First-principles data

[DFT (LDA)] La3AuGa2 (P4/mmm), -2.25% biaxial strain in the (001) plane: N(E) within ~0.2 eV of EF = 0.929 states/eV per atom, E(ε) − E(0) = 4.278 meV atom⁻¹, average in-plane stress (tensile positive) = -0.701 GPa
[hybrid DFT (HSE06)] InCaO₂Br (C2/m): ρ = 4.629 g cm⁻³, average nearest-neighbor distance = 2.305 Å, unit cell dimension a = 11.17 Å, unit cell dimension b = 3.994 Å, unit cell dimension c = 8.809 Å, conventional unit cell angle β = 103.0 degrees
[HLE16] cesium rubidium sulfide (Cs₃Rb₅S₄) (Pm): average high-frequency dielectric constant = 2.847, zero-frequency electronic refractive index (directional average) = 1.687
[SOGGA] lithium strontium antimonide (LiSrSb) (P4/nmm): lowest zone-centre optic mode frequency (negative when imaginary) = 73.55 1/cm
[hybrid DFT (HSE06)] rubidium barium thallium iodide (RbBa₂TlI₆) (R3): E_f = -1.75 eV per atom
[DFT (r2SCAN)] Au₂Y₂S₃O (Pm) (remark: doubtful: it relaxed to a cell whose proportions differ from the given one's by over 8%): harmonic mean of the directional hole effective masses = 0.934 m₀, Voigt–Reuss–Hill shear modulus = 11.24 GPa, polycrystalline Young's modulus (Hill) = 30.86 GPa, maximum phonon frequency at Γ (simulation cell) = 528.8 1/cm, YAuO₂–YAuS₂ mixing energy (R-3m endmembers as reference) = 82.64 meV atom⁻¹, Poisson's ratio (Hill) = 0.373
[HSE12s] TiSiO₄ (I-4), +1.5% biaxial strain in the (001) plane: calculated minimum direct band gap = 6.391 eV
[MACE-MPA-0 (machine-learned potential)] CoAuSn (I4/mmm): lowest zone-centre optic mode frequency (negative when imaginary) = 56.94 1/cm
[GAM] TiVMo2O6 (R3), +3.6% biaxial strain in the (0001) plane, other dimensions held: total magnetic moment per atom = 0.55 μB per atom
[DFT (r2SCAN)] Heusler AlCo₂Nb (Fm-3m), +1.5% shear strain between [001] and [110]: lowest zone-centre optic mode frequency (negative when imaginary) = 219.2 1/cm
[DFT (r2SCAN)] MgBe₃SeTe₃ (R3m), -1.6% uniaxial strain along [0001]: lowest zone-centre optic mode frequency (negative when imaginary) = 37.86 1/cm
[vdW-DF3-opt2] Ca₂BaPSb (P4mm): harmonic mean of the directional hole effective masses = 1.172 m₀